{"formula": "Ti2Ru4AlSi(112) slab", "sg": "P4/mmm, tetragonal", "xc": "DFT (r2SCAN)", "surface energy γ [J/m^2]": 2.6}
{"formula": "Zr5TaNi6", "sg": "Amm2, orthorhombic", "xc": "DFT (r2SCAN)", "ρ_calc [g/cm³]": 8.46, "decomposition energy ΔEd (compound minus competing phases) [meV per atom]": 25, "crystal binding energy relative to isolated atoms [eV/atom]": 5.76, "Fermi-level density of states [per eV per atom]": 0.57}
{"formula": "PbLa2Sb2Te3", "sg": "P4/nmm, tetragonal", "xc": "r²SCAN+rVV10", "ρ_calc [g/cm³]": 7.29, "decomposition energy ΔEd (compound minus competing phases) [meV per atom]": 21, "crystal binding energy relative to isolated atoms [eV/atom]": 4.31, "Fermi-level density of states [per eV per atom]": 0.26}
{"formula": "HfCu3", "sg": "P6_3/mmc, hexagonal", "xc": "DFT (r2SCAN)", "ρ_calc [g/cm³]": 10.87, "decomposition energy ΔEd (compound minus competing phases) [meV per atom]": 94, "crystal binding energy relative to isolated atoms [eV/atom]": 4.59, "Fermi-level density of states [per eV per atom]": 0.66}